Simulation summary

Compound & Symmetry & Case & Functional & Work function [eV] \\
\hline
orthorhombic Al₃Cu₂Ir(100) & No. 65 & 8.4 Å thick film & DFT (PBEsol) & 4.68 \\